Calculated properties

* GdNpSe4 (Imm2, orthorhombic), 155Gd Mössbauer spectrum: r2SCAN+rVV10 quadrupole coupling (Gd) -1.02 mm/s, field gradient Vzz (Gd) -2.32 ×10²¹ V/m², field gradient's asymmetry (Gd) 0.26
* tetragonal barium titanate, Fe dopant on a Ba site: r2SCAN with HSE06 band edges (remark: By its imaginary polar vibration the perfect crystal would distort at 0 K, and these numbers are for the undistorted form) zero phonon line (electron capture at charge +2) 2.17 eV, relaxation energy (electron capture at charge +2) 0.77 eV, mean phonon energy (electron capture at charge +2) 72 meV, emission peak if radiative (electron capture at charge +2) 1.41 eV, emission width at 300 K (electron capture at charge +2) 0.59 eV
* Ag2AuZn (P4/mmm), 197Au Mössbauer spectrum: r2SCAN quadrupole splitting (Au) -0.90 mm/s, field gradient Vzz (Au) -8.50 ×10²¹ V/m², field gradient's asymmetry (Au) 0.00
* Y2Pd3PtSi4 (P-4m2, tetragonal): r2SCAN field gradient Vzz (Pt) -9.70 ×10²¹ V/m², field gradient's asymmetry (Pt) 0.00
* CoIn5 (I4/mcm, tetragonal): r2SCAN universal anisotropy index 0.44
* Zr2MnGa (P4/mmm): r2SCAN Neel temperature 913 K, mean field temperature 1130 K, Curie Weiss temperature 867 K, magnon bandwidth 273 meV, fastest magnon speed 35 km/s
* CuNb3O8 (P21/c, monoclinic), interstitial Cu, growth conditions most conducive to defect formation: r2SCAN with HSE06 band edges (remark: further charges may be stable) formation energy with Fermi level at valence band top (charge +1) 0.66 eV
* Ge2As2Te5 (P-3m1, trigonal): HSE06 + spin-orbit coupling undoped Seebeck coefficient (a, 900 K) -82 μV/K, undoped Seebeck coefficient (c, 900 K) 91 μV/K
* Ca3Mg2Ni2As4 (P-3m1): r2SCAN + spin-orbit coupling magnetic anisotropy constant -0.23 MJ/m³, magnetic anisotropy energy -0.17 meV per magnetic atom
* K3Ba3IrO8 (R-3m), 193Ir Mössbauer spectrum: r2SCAN quadrupole splitting (Ir) 0.29 mm/s, field gradient Vzz (Ir) 1.90 ×10²¹ V/m², field gradient's asymmetry (Ir) 0.00
* FeCo2Ir (P4/mmm): r2SCAN + spin-orbit coupling orbital moments (spins along c, Fe) 0.097 μB, orbital moments (spins along c, Co) 0.063 μB, orbital moments (spins along c, Ir) 0.162 μB, orbital moments (spins along [1 −1 0], Fe) 0.068 μB, orbital moments (spins along [1 −1 0], Co) 0.070 μB, orbital moments (spins along [1 −1 0], Ir) 0.147 μB
* HfAl4C4 (P-3m1, trigonal): r2SCAN + spin-orbit coupling (remark: The undoped crystal's own electrons and holes change the coefficient by 10 μV/K or more up to 10²¹ per cm³ at 300 K, up to 10²¹ at 600 K and up to 10²¹ at 900 K, and the second set's often at heavier doping and lower temperature too. Those values, of which some even have their sign reversed, hang on the overlap, and on giving electrons and holes the same relaxation time. r2SCAN can close a real gap) undoped conductivity over relaxation time (c, 300 K) 2.4 ×10¹⁸ per Ω m s, undoped conductivity over relaxation time (c, 600 K) 2.5 ×10¹⁸ per Ω m s, undoped conductivity over relaxation time (c, 900 K) 2.3 ×10¹⁸ per Ω m s
* LaHfTaO6 (P-31c): r2SCAN hole polaron mass 8.5 m_e
* alpha-FeP4 (P21/c), Si on P's site, site 4e at 0.49 0.22 0.97: HSE06 transition level above valence band (0/-1) 0.78 eV, transition level below conduction band (0/-1) 1.27 eV
* C15 MgCu2: r2SCAN isotropic shear modulus 40.7 GPa, isotropic Young's modulus 108 GPa, isotropic Poisson's ratio 0.324, elastic constant C11 145 GPa, elastic constant C12 81.3 GPa, elastic constant C13 81.3 GPa; vs measured: shear modulus 36 GPa (Voigt average from measured stiffnesses), C11 123 GPa, C12 71.7 GPa
* Fr4OsO6 (R-3c, rhombohedral), 189Os Mössbauer spectrum: r2SCAN quadrupole coupling (Os) -1.56 mm/s, field gradient Vzz (Os) -2.19 ×10²¹ V/m², field gradient's asymmetry (Os) 0.00
* TiNi4P2 (P42/mnm, tetragonal): r2SCAN + spin-orbit coupling orbital moments (spins along c, Ti) 0.006 μB
* SrLa2WO7 (P21/c, monoclinic), free holes: r2SCAN + spin-orbit coupling (remark: The holes are so heavy that they may hop rather than move in bands, which the calculation assumes) highest power factor over relaxation time (300 K) 7.3 ×10¹⁰ W/(m K² s), highest power factor over relaxation time (600 K) 8.8 ×10¹⁰ W/(m K² s), highest power factor over relaxation time (900 K) 8.9 ×10¹⁰ W/(m K² s)
* MgBeTe2 (I-42d): r2SCAN+rVV10 and r2SCAN hole polaron mass 0.71 m_e
* NaSr2AmTi4O12 (P-42m): HSE06 calculated least direct gap 3.00 eV
* MgZrN2 (R-3m), O on N's site, in the growth that favours it most: r2SCAN with HSE06 band edges (remark: further charges may be stable) formation energy with Fermi level at valence band top (charge +1) -1.21 eV, formation energy with Fermi level at valence band top (charge 0) 0.83 eV
* Gd2SiBr2 (P-3m1, trigonal): r2SCAN + spin-orbit coupling magnetic anisotropy constant 0.036 MJ/m³, magnetic anisotropy energy 0.016 meV per magnetic atom
* Hf3NiIr2ZnGa2 (Amm2, orthorhombic): r2SCAN field gradient Vzz (Ir) 35.4 ×10²¹ V/m², field gradient's asymmetry (Ir) 0.08
* amorphous Sc0.7La0.3O1.5 on 4H-SiC: r2SCAN with hybrid band edges (remark: a learned potential made the glass; this method failed a lab check: barrier for electrons) electron barrier 0.402 eV
* AgCuAl2Se4 (I-42m, tetragonal): r2SCAN (remark: signs depend on the cell's orientation) second-harmonic coefficient (d14) 4.44 pm/V
* NbMnGa (Imma, orthorhombic): r2SCAN + spin-orbit coupling orbital moments (spins along b, Mn) 0.002 μB, orbital moments (spins along c, Mn) 0.002 μB
* wolframite-type magnesium tungstate (P2/c, monoclinic), Fe dopant on a Mg site, growth conditions most conducive to defect formation: r2SCAN with HSE06 band edges (remark: further charges may be stable) formation energy with Fermi level in mid gap -0.79 eV
* CuAg2Au (P4mm, tetragonal): r2SCAN quadrupole coupling size (Au) 60.5 MHz, highest NQR line (Au) 30.2 MHz
* calcium fluoride phosphate (Ca5(PO4)3F) (P63/m, hexagonal), temperature: 300 K: r2SCAN four phonon percent of heat carrying phonons scattering 13, tunnelling percent of conductivity 41
* CuMg2AlSe4 (I-42m), holes: HSE06 + spin-orbit coupling highest power factor over relaxation time (with a coefficient of at least 100 microvolt per K, 300 K) 11 ×10¹⁰ W/(m K² s)
* CdSiAsP (Cc, monoclinic): HSE06 + spin-orbit coupling undoped Seebeck coefficient (best conducting, 900 K) -193 μV/K
* FeRuRh2 (P4/mmm): r2SCAN + spin-orbit coupling orbital moments (spins along a, Fe) 0.066 μB